First-principles data

Task: estimate the r2SCAN meta-GGA result for tetragonal Ba$_2$MgZn$_4$Sn$_3$ (space group P$\bar{4}$m2).
Answer: intensity reflection coefficient at 450 nm 54 %, intensity reflection coefficient at 550 nm 55 %, intensity reflection coefficient at 633 nm 53 % and intensity reflection coefficient at 650 nm 52 %

Q: What does r2SCAN meta-GGA give for orthorhombic La$_6$Ga$_2$Al (space group Immm)?
A: The mean Bader effective charge Q$_B$ of La is 0.83 e, the mean Bader effective charge Q$_B$ of Ga is -1.57 e and the mean Bader effective charge Q$_B$ of Al is -1.84 e.

Task: estimate the r2SCAN meta-GGA result for orthorhombic Ba$_2$Cu$_3$Al$_5$ (space group Ibam).
Answer: mean Bader effective charge Q$_B$ of Ba 1.18 e, mean Bader effective charge Q$_B$ of Cu -1.37 e and mean Bader effective charge Q$_B$ of Al 0.35 e

Q: What does r2SCAN meta-GGA give for monoclinic NaAc$_2$OsO$_6$ (space group P2$_1$/c)?
A: The mean Bader basin volume V$_{Bader}$ of Na is 7.1 Å^3, the mean Bader basin volume V$_{Bader}$ of Ac is 21.1 Å^3, the mean Bader basin volume V$_{Bader}$ of Os is 10.6 Å^3 and the mean Bader basin volume V$_{Bader}$ of O is 13.5 Å^3.

Q: What does r2SCAN meta-GGA give for tetragonal TiNb$_2$Zn (space group P4/mmm)?
A: The ε″ (interband, 3 eV) is 22 and the ε″ (interband, 5 eV) is 7.4.

Task: estimate the r2SCAN meta-GGA result for orthorhombic SrCu$_2$Zn (space group Pmmn).
Answer: density of states at the Fermi energy 0.47 per eV per atom

Task: estimate the r2SCAN meta-GGA result for tetragonal SrRhGe$_2$Si (space group I4mm).
Answer: mean Bader effective charge Q$_B$ of Sr 1.38 e, mean Bader effective charge Q$_B$ of Rh -0.99 e, mean Bader effective charge Q$_B$ of Ge -0.13 e and mean Bader effective charge Q$_B$ of Si -0.13 e

Task: estimate the r2SCAN meta-GGA result for tetragonal Ti$_4$CoPd$_3$ (space group P4/mmm).
Answer: unscreened free-electron (Drude) plasma energy 3.86 eV, minimum unscreened ħω_p over polarizations 3.10 eV, first (lowest) plasmon energy 11.53 eV, LSPR quality factor −ε′/ε″ (λ = 633 nm) 0.20, opaque-surface solar absorptance α$_{sol}$ 39 % and daylight transmission at 10 nm thickness 32 %

Q: What does r2SCAN meta-GGA give for cubic MnCoNiGe (space group F$\bar{4}$3m)?
A: The mean Bader effective charge Q$_B$ of Mn is 0.66 e, the mean Bader effective charge Q$_B$ of Co is -0.14 e, the mean Bader effective charge Q$_B$ of Ni is -0.35 e and the mean Bader effective charge Q$_B$ of Ge is -0.17 e.

Task: estimate the r2SCAN+rVV10 result for C13H18N2OS (space group Cc).
Answer: bulk-to-shear modulus ratio 2.34, longitudinal sound velocity 3.70 km/s, shear sound velocity 1.93 km/s, mean sound speed 2.16 km/s, Θ$_D$ 313 K and minimum lattice thermal conductivity κ$_{min}$ 0.99 W/(m·K)

Q: What does r2SCAN shifted to the HSE06 gap give for monoclinic Rb$_3$Ba$_2$RuO$_6$ (space group C2/m)?
A: The refractive index n for 589 nm light polarised almost normal to the a–b plane is 2.06, the n (λ = 589 nm, E at 9° to a) is 2.13 and the refractive index n along [010] at λ = 589 nm is 2.14.

Task: estimate the r2SCAN meta-GGA result for orthorhombic V$_6$IrGa (space group Amm2).
Answer: D(E$_F$) with spin-orbit interaction 0.37 per eV per atom

Task: estimate the r2SCAN+rVV10 result for Ba3AsS (space group P21/m).
Answer: magnitude of C$_Q$(S) 0.444 MHz and highest nuclear quadrupole resonance frequency of sulfur 0.226 MHz

Task: estimate the HSE06 hybrid DFT result for C10H9N3O4 (space group P-1).
Answer: calculated E$_g$^dir 3.14 eV and calculated E$_g$ (with SOC) 3.13 eV

Q: What does r2SCAN+U+rVV10 shifted to the HSE06 gap give for trigonal RbAgNiCl$_6$ (space group P312)?
A: The calculated absorption onset relative to the band gap is 0.22 eV, the lowest photon energy with direct absorption coefficient α$_{dir}$ ≥ 10 μm⁻¹ is 1.91 eV, the absorption coefficient at 589 nm from direct transitions is 26 per μm and the maximum theoretical PV efficiency for a 0.5-micrometer-thick absorber (direct absorption only) is 21.4 %.

Task: estimate the r2SCAN meta-GGA result for Sc3RhGa5 (space group P-62m).
Answer: colour parameter L* 78, redness (a*) -2, CIELAB yellow-blue coordinate b* 3 and CIELAB chroma 3